Computed values

| compound | space group | system | functional | remark | ¹⁷O hyperfine coupling (Axx + Ayy + Azz)/3 [MHz] | anisotropic ¹⁷O hyperfine coupling constant b (A∥ = a + 2b) [MHz] | ¹⁷O NQCC [MHz] | Voronoi spin population of the atom [electrons] |
|---|---|---|---|---|---|---|---|---|
| monoclinic HfO2 | P21/c | In on Hf's site next to Ti on Hf's site, charge 0, spin 1/2, about C1 symmetry, nucleus: O with 1 Ti at 2.05 Å, 1 Hf at 2.21 Å and 1 In at 2.34 Å, with the most spin | PBEsol on HSE06 geometries | a lower, rearranged state exists | -22.3 | -82.1 | -8.28 | 0.570 |